MgLaCo2P2 (P-3m1) by GGA-PBEsol => average volume per atom 15.3 Å3/atom